Computed values

Q: What does PBEsol on HSE06 geometries give for a Mg dopant on a Zr site next to a Cl dopant on an O site in monoclinic zirconia (charge 0, spin 1/2, on the O site with 3 Zr at a mean 2.09 Å, about C1 symmetry, nucleus: Cl with 1 Mg at 2.34 Å, 3 Zr at 2.49 to 3.26 Å and 1 O at 2.50 Å, part of the defect, 2.5 Å from the atom with the most spin) (remark: this charge is never the stable one)?
A: The CQ(³⁵Cl) is -18.2 MHz and the integrated spin magnetization in the atom's Voronoi volume is 0.128 electrons.